formula & method & remark & E$_f$ (vs. CH$_4$(g), H$_2$(g)) [eV] \\
\hline
CH$_3$CC on the Al/Co-terminated (110) surface of CoAl & RPBE//rev-vdW-DF2 & the same calculation in rev-vdW-DF2 missed its lab check & 3.64 \\